First-principles data

formula  space group  theory  result
hexagonal Zr3Ta3SiAs2  P-62m, hexagonal  SevenNet-0 (machine-learned potential)  shear modulus (Hill average) 34.65 GPa; Young's modulus (Hill average) 96.55 GPa; elastic constant C11 204.8 GPa; elastic constant C12 134.2 GPa; elastic constant C13 132.0 GPa; elastic constant C33 164.0 GPa
Sc4PdPt3Zn2  Cm  MACE-MPA-0 (machine-learned potential)  volume 18 Å³/atom